First-principles data

Crystal	Space group	System	expt.	Theory	Remark	Result
P21/c Hf0.5Zr0.5O2 co-doped with 12.5% Gd and 6.25% Ti on the cation sublattice, charge-compensated by vacancies on 3.12% of O sites	-	fully relaxed, single Hf13Zr13Gd4Ti2O62 SQS	-	r²SCAN+rVV10	-	average Bader charge of Gd 2.20 e; average Bader charge of Hf 2.71 e; average Bader charge of Zr 2.68 e; average Bader charge of Ti 2.32 e; average Bader charge of O -1.35 e
gas-phase reaction Ge(iBu)Cl3 → GeCl3 + iBu	-	-	-	PBE0-D3(BJ)	-	reactant Ge-C distance to the leaving group 1.935 Å; total Wiberg-Mayer bond index to the leaving ligand 0.88; relaxed force constant of the breaking bond 254 N/m; Q_Bader(L), L = leaving ligand, reactant geometry -0.20 e; vertical electronic dissociation energy (unrelaxed fragments) 353 kJ/mol
Si(111), with one H on each top Si atom	-	etch step (*Si)3SiCl + H2O(g) → (*Si)2SiCl(OH) + *SiH (H2O breaking the Si-Si back bond), 1.15 nm² cell	-	r²SCAN+rVV10	its k-points omit Γ, so the gap may be too wide	vacuum-aligned HOMO level of the starting slab -5.26 eV; energy of the lowest unoccupied state of the initial slab, referenced to vacuum -3.83 eV
reaction Ru(dmbd)(CO)3* → Ru(dmbd)(CO)2* + CO* on Ru(0001) precovered with 10.1 H per nm²	-	1.59 nm² cell, dmbd: 2,3-dimethylbutadiene	-	r²SCAN+rVV10//rev-vdW-DF2	the same calculation in rev-vdW-DF2 missed its lab check on clean surfaces' barriers; the search may have missed a lower arrangement of the layer	energy barrier for the surface reaction from the adsorbed initial state 0.10 eV; saddle-point energy with respect to the gaseous reactant -3.54 eV; coverage-induced shift of the transition-state energy from its clean-surface value, both relative to the gas phase 0.68 eV
clean W(110)	-	butyltrihydroxysilane adsorbed, 1.13 nm² of surface per supercell	-	r²SCAN+rVV10	the adsorbed molecule has a nearly broken bond	shortest silicon–tungsten distance, from the molecule to the surface 2.60 Å; shortest oxygen–tungsten distance, from the molecule to the surface 2.17 Å; percentage elongation of the most stretched Si-O bond of the adsorbate 23 %; net charge of the adsorbed molecule by Bader charge analysis -0.86 e
a free-standing (001) film of 6 cation layers cut from polar orthorhombic (Pca21) ZrO2	-	polar axis c, with 1 HCl taken up on each face per 27 Å² cell, faces named by its polarization as cut	-	LDA on r²SCAN+rVV10 geometries	not checked against measurements; the film left that phase as it relaxed, and what it became depends on the search; rough, as the bare film leaves this phase	integral adsorption energy per HCl, starting from the uncovered film (negative for exothermic uptake) -2.113 eV
otherwise H-covered Ge(001)-2×1	-	reaction SiH2Cl2(g) → SiH2Cl* + Cl* (dissociative adsorption) at the two atoms of one dimer (bare Ge and bare Ge), 2.56 nm² cell	-	transition-state theory on r²SCAN+rVV10	this method missed its lab check on barriers	common logarithm of the barrier-crossing frequency per free site, in s⁻¹, from the gas at 1 Torr and 300 °C 1.5; common logarithm of the barrier-crossing frequency per free site, in s⁻¹, from the gas at 1 Torr and 400 °C 1.5; common logarithm of the barrier-crossing frequency per free site, in s⁻¹, from the gas at 1 Torr and 500 °C 1.5; log k (base 10, s⁻¹) referenced to the adsorbed state, T = 300 °C 9.0; log k (base 10, s⁻¹) referenced to the adsorbed state, T = 400 °C 9.4; log k (base 10, s⁻¹) referenced to the adsorbed state, T = 500 °C 9.7
clean (100) surface of TiN	-	(2,4-dimethylpentadienyl)(ethylcyclopentadienyl)ruthenium adsorbed on a full inhibitor layer of 3-hexyne (bound by hexyne → C6H9* + ½ H2; 2.8 per nm²), supercell area 1.78 nm², p_gas = 10 Pa	-	transition-state theory on rev-vdW-DF2//r²SCAN+rVV10	not checked against measurements; with estimated vibrations	log10 of the equilibrium fractional coverage by the intact molecule at 250 °C, ignoring reactions -8.7
D011 nickel trialuminide	-	-	formation enthalpy -0.39 eV/atom (orthorhombic, 298 K)	optB88-vdW//rev-vdW-DF2	-	E_f -0.4 eV per atom
HfSiO4 (hafnium silicate)	I41/amd	oxygen–silicon divacancy (VO–VSi), charge -1, spin 1/2, about C1 symmetry, nucleus: Hf with 8 O at 1.99 to 2.41 Å, 2.13 Å from the atom with the most spin	-	r²SCAN on HSE06 geometries	this charge is never the stable one	Voronoi spin population of the atom -0.007 electrons
gas-phase oxidative addition of Si2H6 to Rh(acac) to form Rh(SiH3)2(acac)	-	acac: acetylacetonate	-	PBE0-D3(BJ)//ωB97X-D3(BJ)	the same calculation in ωB97M-V missed its lab check on activation energies; a ground state's spin is unsure; one step's saddle wasn't found in DFT	H(TS) − ΣH(isolated starting reactants) at 298 K for step 2 of 2 on the singlet path -231.7 kJ/mol
polar orthorhombic (Pca21) HfO2	-	(011)-oriented film, ε = +3% (biaxial), monodomain, x1 along the long cell axis, x3 along P referenced to fluorite	-	r2SCAN meta-GGA	not checked against measurements	e33 piezoelectric coefficient -2.65 C/m2; e31 piezoelectric coefficient -5.72 C/m2; e32 piezoelectric coefficient -2.63 C/m2; e15 piezoelectric coefficient -0.96 C/m2; e24 piezoelectric coefficient 0.32 C/m2
a-InGaZnO (In:Ga:Zn = 4:2:3)	-	O atom (neighbours Zn at 1.89 Å (which has 4 O), Zn at 1.96 Å (4 O), In at 2.05 Å (4 O), In at 2.62 Å (6 O); 1.84 Å from the defect) at an O vacancy (charge +2; the missing O was bonded to 2 In, 1 Ga and 1 Zn; nearest metals Zn at 2.0 Å, In at 2.2 Å, Ga at 2.3 Å, In at 2.6 Å and Zn at 3.1 Å)	-	r²SCAN ΔSCF	not checked against measurements; a learned potential made the glass; without the cell's charged background, about 0.2 eV higher per unit of positive charge	XPS chemical shift ΔEb of the O 1s level relative to its mean in the defect-free film 0.55 eV
HF + SiHBr(SiH3)2 reaction yielding HBr + SiHF(SiH3)2 in water	-	1 mol dm⁻³ in pure water, undissociated forms, no explicit solvent	-	ωB97M-V/C-PCM//B3LYP-D4	checked against only a few measurements	ΔG at 25 °C -16.4 kJ/mol
a-InGaZnO (In:Ga:Zn = 5:1:6)	-	O atom (bonded to 1 In and 2 Zn at 1.91 to 2.08 Å), melt-quench model no. 2, without defects	-	LAK on r²SCAN geometries	such values missed their lab check; a learned potential made the glass	¹⁷O quadrupole coupling C_Q (eQV_zz/h) -3.02 MHz
diamond (carbon)	-	substitutional selenium dopant (SeC), ground-state structure at each charge state q	-	DD-r²SCAN	-	Ω_rel for q = +1 with EF at the valence-band maximum 12.0 Å3; relaxation volume for q = +1, EF at the CBM 12.9 Å3; sensitivity of the defect formation energy to biaxial tensile strain in the (001) plane, charge state +1, electron chemical potential at the VBM -629 meV/%; strain derivative of the defect formation energy for uniaxial stress along [110] (tensile strain positive), charge state +1, EF at the VBM, minimum over defect orientations -375 meV/%; strain coefficient of the formation energy (tension positive) for uniaxial loading along [110] with free lateral relaxation, most positive over orientations, charge +1, Fermi level at EV -248 meV/%
reaction RhO(Cp)* → RhO* + (Cp)* on Rh(111)	-	-	-	harmonic transition-state theory on rev-vdW-DF2	this method missed its lab check on barriers; DFT didn't follow the whole path	log10 of the rate constant of the forward reaction in s⁻¹ at 200 °C 4.6; log10 of the rate constant of the forward reaction in s⁻¹ at 300 °C 5.9; log10 of the rate constant of the forward reaction in s⁻¹ at 400 °C 6.9; base-10 logarithm of the per-site reverse rate constant in s⁻¹ at 300 °C and unit coverages 6.9
the gas-phase reaction HfCpCl3 → HfCl3 + Cp	-	-	-	a collision-limit estimate on CCSD(T)//PBE0-D3(BJ) with Lindemann falloff	not checked against measurements	upper bound on the rate constant as log10(k/s⁻¹), 300 °C, 100 Pa N2 -19.1
zinc blende gallium arsenide	F-43m	aluminum interstitial defect (Al_{i}), charge state +1	-	r2SCAN meta-GGA	-	minimum aluminum–arsenic separation r_min 2.43 Å; spring constant for stretching between aluminum and the closest arsenic atom 6.6 eV/Å²; 2nd to 4th shortest Al–As interatomic distance 2.52 Å; Al–As stretching force constant for the 2nd to 4th nearest As atoms 4.6 eV/Å²; minimum aluminum–gallium separation r_min 2.62 Å; spring constant for stretching between aluminum and the closest gallium atom 3.8 eV/Å²
surface reaction SiCl3CH3* → SiCl2CH3* + Cl* on the Si-terminated MnP-type RhSi(011) surface (axes b < a < c)	-	-	-	harmonic transition-state theory on RPBE//rev-vdW-DF2	-	base-10 logarithm of the per-site reverse rate constant in s⁻¹ at 300 °C and unit coverages -4.5; log10 of the reaction probability per incident gas molecule at 300 °C -16.9
a-Ta2O5	-	reaction Ta-O + H2O → Ta-OH + H-O of one molecule with one Ta-O bond, for one representative 1.81 Å Ta–O bond, attacked Ta coordinated by 5 O, leaving O by 2 Ta, Ta–O–Ta angle 141°	-	PBE0-D3(BJ) on r²SCAN+rVV10 geometries	a learned potential made the glass; the attacked bond doesn't fully break	calculated Γ-point band gap of the cell at the transition state 5.50 eV; calculated band gap Eg of the simulation cell (Γ point, product) 5.55 eV
amorphous Ga2O3	-	Ga atom (bonded to 4 O; 3.07 Å from the defect) at interstitial H (charge -1; as H on metal; nearest metals Ga at 1.5 Å, Ga at 3.0 Å, Ga at 3.1 Å, Ga at 3.1 Å and Ga at 3.2 Å)	-	r2SCAN meta-GGA	not checked against measurements; a learned potential made the glass; usually not the lowest form at this charge; without the cell's charged background, about 0.2 eV higher per unit of positive charge; with the core hole its sign may differ	Ga 1s binding energy shift without final-state effects, relative to the Ga average in the defect-free film 0.29 eV; initial-state Ga 1s core-level binding energy shift relative to the same atom in the defect-free structure 0.08 eV
SiC (silicon carbide)	P63mc	Holt-type inversion domain boundary on (10-10), after in-plane rigid-body translation from the ideal structure, repeat period 30 Å	-	r2SCAN meta-GGA	not checked against measurements; a shift away from the gap comes only from the repetition	calculated bandgap narrowing 0.655 eV; ΔE_VBM (E_VBM minus that of the perfect crystal) 0.660 eV; conduction band offset relative to the perfect crystal (positive upward) 0.005 eV
α-AlF3(01-12) with one extra AlF3 formula unit	-	added Al atom (originally bonded to 5 F) carrying 2 Me2amd (the surface has 2 F fewer; Me2amd = N,N'-dimethylacetamidinate), periodic surface cell, 1.92 nm² in area	-	r²SCAN+rVV10	a state may be metastable	Bader partial charge on the aluminum atom 2.58 e; combined Bader charge of the ligands -1.54 e; outward displacement of the Al atom 0.69 Å; minimum bond length of the Al atom to the surface 1.77 Å; number of surface atoms still bonded to the Al atom 2